compound, space group, method, formation energy [eV per atom]
orthorhombic Cu₂LiP, Cmcm, r²SCAN, -0.35
tetragonal BBa₂F₇, I-4m2, PBEsol, -3.46